First-principles data

Formula, Symmetry, Method, Result
V₂CaSrO₇, #5, HSE06 hybrid DFT, energy of formation -2.88 eV/atom
ordered Sn₀.₅Ge₀.₅, #12, r2SCAN meta-GGA, density of states within about 0.2 eV of the Fermi level 0.014 states/eV per atom